First-principles data

At the GGA-PBEsol level, KNa2Au3SbP (R3m) (-0.8% biaxial strain in the (0001) plane) (remark: without LO-TO splitting) shows a highest optical phonon frequency at Γ of 328 cm^-1.